Simulation summary

DFT-r2SCAN predicts that Ca3Zn (space group Pnma) has a 3d orbital population per Zn atom (occupied states) of 10 and a band center ε_3d − EF of occupied Zn states of -7.27 eV.

DFT-r2SCAN predicts that NbFeCoIn (space group F-43m) has a 4d orbital population per Nb atom (occupied states) of 4.4, a band center ε_4d − EF of occupied Nb states of -2.67 eV, a 3d orbital population per Fe atom (occupied states) of 6.8, a band center ε_3d − EF of occupied Fe states of -2.15 eV, a 3d orbital population per Co atom (occupied states) of 7.8 and a band center ε_3d − EF of occupied Co states of -2.54 eV.

r2SCAN+U gives GdCrSeO6 (space group P-31c) a 4p orbital population per Se atom (occupied states) of 1.4, a centroid of the occupied Se 4p PDOS (E_VBM = 0) of -7.14 eV, a 2p orbital population per O atom (occupied states) of 4.9 and a centroid of the occupied O 2p PDOS (E_VBM = 0) of -3.40 eV.

r2SCAN+rVV10 gives SrCd2Br6·8H2O (space group P21212) a 4d orbital population per Cd atom (occupied states) of 10, a centroid of the occupied Cd 4d PDOS (E_VBM = 0) of -6.91 eV, a 2p orbital population per O atom (occupied states) of 5.0, a centroid of the occupied O 2p PDOS (E_VBM = 0) of -4.41 eV, a 1s orbital population per H atom (occupied states) of 0.4 and a centroid of the occupied H 1s PDOS (E_VBM = 0) of -7.30 eV.

r2SCAN+rVV10 gives C20H34N2NiO4P2S4 (space group P-1) a 2p orbital population per N atom (occupied states) of 3.4, a centroid of the occupied N 2p PDOS (E_VBM = 0) of -5.32 eV, a 1s orbital population per H atom (occupied states) of 0.7, a centroid of the occupied H 1s PDOS (E_VBM = 0) of -6.01 eV, a 3d orbital population per Ni atom (occupied states) of 8.4 and a centroid of the occupied Ni 3d PDOS (E_VBM = 0) of -1.99 eV.

r2SCAN+rVV10 gives NbS2 (space group P-6m2) a 4d orbital population per Nb atom (occupied states) of 4.0, a 3p orbital population per S atom (occupied states) of 4.4 and a band center ε_3p − EF of occupied S states of -3.20 eV.

r2SCAN+rVV10 gives Ca3ZnP (space group Pnma) a 3d orbital population per Zn atom (occupied states) of 10, a centroid of the occupied Zn 3d PDOS (E_VBM = 0) of -7.01 eV, a 3p orbital population per P atom (occupied states) of 5.0 and a centroid of the occupied P 3p PDOS (E_VBM = 0) of -2.34 eV.

r2SCAN+rVV10 gives C13H7CdNO5 (space group P-1) a 2p orbital population per C atom (occupied states) of 2.6, a centroid of the occupied C 2p PDOS (E_VBM = 0) of -5.16 eV, a 2p orbital population per O atom (occupied states) of 4.8 and a centroid of the occupied O 2p PDOS (E_VBM = 0) of -3.20 eV.

DFT-r2SCAN predicts that Mn2RhS4 (space group C2/m) has a 3d orbital population per Mn atom (occupied states) of 5.3, a band center ε_3d − EF of occupied Mn states of -3.34 eV, a 4d orbital population per Rh atom (occupied states) of 7.9, a band center ε_4d − EF of occupied Rh states of -3.18 eV, a 3p orbital population per S atom (occupied states) of 4.7 and a band center ε_3p − EF of occupied S states of -4.04 eV.

DFT-r2SCAN predicts that Y3InO6 (space group Cmc21) has a 2p orbital population per O atom (occupied states) of 4.9 and a centroid of the occupied O 2p PDOS (E_VBM = 0) of -1.53 eV.

DFT-r2SCAN predicts that Ag5As (space group Cm) has a 4d orbital population per Ag atom (occupied states) of 9.9, a band center ε_4d − EF of occupied Ag states of -4.87 eV, a 4s orbital population per As atom (occupied states) of 1.9, a band center ε_4s − EF of occupied As states of -10.73 eV, a 4p orbital population per As atom (occupied states) of 3.8 and a band center ε_4p − EF of occupied As states of -3.58 eV.

DFT-r2SCAN predicts that MgPtZn (space group Imma) has a 5d orbital population per Pt atom (occupied states) of 9.4, a band center ε_5d − EF of occupied Pt states of -3.56 eV, a 3d orbital population per Zn atom (occupied states) of 10 and a band center ε_3d − EF of occupied Zn states of -7.65 eV.

r2SCAN+rVV10 predicts that MgHg2Br6 (space group C2/m) has a 5d orbital population per Hg atom (occupied states) of 9.9, a centroid of the occupied Hg 5d PDOS (E_VBM = 0) of -5.81 eV, a 4p orbital population per Br atom (occupied states) of 5.6 and a centroid of the occupied Br 4p PDOS (E_VBM = 0) of -1.70 eV.

r2SCAN+rVV10 gives C15H8BrNS2 (space group P-1) a 2p orbital population per C atom (occupied states) of 2.8, a centroid of the occupied C 2p PDOS (E_VBM = 0) of -5.40 eV, a 1s orbital population per H atom (occupied states) of 0.7, a centroid of the occupied H 1s PDOS (E_VBM = 0) of -6.45 eV, a 2p orbital population per N atom (occupied states) of 3.5 and a centroid of the occupied N 2p PDOS (E_VBM = 0) of -4.27 eV.

DFT-r2SCAN gives Ti5Rh6Sn (space group Immm) a 3d orbital population per Ti atom (occupied states) of 2.7, a band center ε_3d − EF of occupied Ti states of -2.34 eV, a 4d orbital population per Rh atom (occupied states) of 8.3, a band center ε_4d − EF of occupied Rh states of -3.17 eV, a 5s orbital population per Sn atom (occupied states) of 1.3 and a band center ε_5s − EF of occupied Sn states of -8.76 eV.

r2SCAN+U predicts that NaTl2NpCl6 (space group C2/m) has a 3p orbital population per Cl atom (occupied states) of 5.5 and a centroid of the occupied Cl 3p PDOS (E_VBM = 0) of -3.19 eV.